According to r2SCAN+rVV10, the etch step (*O)3Si(OH) + HF(g) + HF(g) → (*O)2SiF(OH) + *OH + HF(g) (HF breaking the Si-O back bond, with a second HF as the proton's relay) on amorphous SiO2 with 1.4 free OH per nm² (at the Si that starts bonded to O at 1.62, O at 1.64, O at 1.64 and O at 1.66 Å, whose 1.66 Å bond breaks, 1.45 nm² cell) (remark: not checked against measurements; one patch of a glass that a learned potential made; one site of one small amorphous model; the surface is metastable, as it has a lower form) has a ΔE_ads of the co-adsorbed reactant pair (negative if favorable) of -1.38 eV and a ΔE on going from isolated reactants to isolated products at the preferred site among those tested of -2.32 eV.